Simulation summary

1. amorphous form of InGaZnO4, Zn atom (neighbours O at 1.85, 1.93, 2.00 and 2.11 Å; nearest metal Ga at 2.74 Å; 2.32 Å from the defect) at interstitial H (charge +1; as a hydroxyl; nearest metals Zn at 2.3 Å, In at 2.5 Å, In at 2.6 Å, Ga at 2.8 Å and Zn at 3.0 Å): r2SCAN (remark: such values missed their lab check; a learned potential made the glass; the sign means little, as η is near 1) ⁶⁷Zn C_Q 31.7 MHz, electric field gradient asymmetry parameter 0.97